DFT results

yttrium aluminum nitride (YAl$_3$N$_4$) [Cm, No. 8], Cd$_{Y}$, alloy with an ordered atomic arrangement by DD-RSH-CAM (remark: this method missed its lab check on levels) => E$_{ZPL}$ (electron capture, initial charge 0) 2.83 eV, Franck–Condon relaxation energy on electron trapping by the 0 charge state 0.64 eV, average phonon energy ⟨ħω⟩ for electron trapping at a defect of charge 0 68 meV, S (Huang–Rhys, lower bound) for e⁻ capture at q = 0 9.4, classical ΔE$_b$ for nonradiative electron capture at charge 0 1.86 eV, PL peak position for radiative electron capture by the 0 charge state 2.19 eV
YAG (yttrium aluminium garnet), Pd$_{Al}$, Wyckoff 16a site, 6-fold coordinated by O, mean neighbour distance 1.92 Å by DD-RSH-CAM => E$_{ZPL}$ (electron capture, initial charge 0) 4.08 eV, Franck–Condon relaxation energy on electron trapping by the 0 charge state 1.59 eV, average phonon energy ⟨ħω⟩ for electron trapping at a defect of charge 0 80 meV, S (Huang–Rhys, lower bound) for e⁻ capture at q = 0 19.9, classical ΔE$_b$ for nonradiative electron capture at charge 0 0.98 eV, PL peak position for radiative electron capture by the 0 charge state 2.50 eV
zircon-type ZrSiO$_4$, Mo$_{i}$ by HSE06 (remark: a lower state may be missing; this method missed its lab check on levels) => E$_{ZPL}$ (electron capture, initial charge +3) 3.56 eV, Franck–Condon relaxation energy on electron trapping by the +3 charge state 0.96 eV, average phonon energy ⟨ħω⟩ for electron trapping at a defect of charge +3 78 meV, S (Huang–Rhys, lower bound) for e⁻ capture at q = +3 12.3, classical ΔE$_b$ for nonradiative electron capture at charge +3 1.75 eV, PL peak position for radiative electron capture by the +3 charge state 2.60 eV
hafnium zirconate [P$\bar{1}$, No. 2], Ag$_{Hf}$, alloy with an ordered atomic arrangement by DD-RSH-CAM => zero-phonon energy for hole capture at a centre of charge -3 3.38 eV, reorganization energy for hole capture by the q = -3 defect 1.18 eV, mean phonon energy of the q → q + 1 hole-capture transition with q = -3 60 meV, lower-bound Huang-Rhys factor for capture of a hole by the defect with charge -3 19.7, classical hole capture barrier from the configuration coordinate diagram (initial charge -3) 1.01 eV, PL band maximum ħω_max for radiative capture of a VBM hole in charge state -3 2.19 eV